Computed values

[r2SCAN+rVV10] OsSrO5(111) slab (space group Pbcm, No. 57): VBM depth below vacuum (semi-local functional) = 7.05 eV, depth of the conduction band minimum below the vacuum level in semilocal DFT = 5.52 eV
[DFT (PBE)] PtV(101) slab (space group P4/mmm, No. 123): surface energy γ = 2.18 J/m^2